hexagonal perovskite WCr2Ba3O9, (11-20) face, terminated by 2 O over O, from the bulk band edges by r2SCAN+U → electron affinity 2.99 eV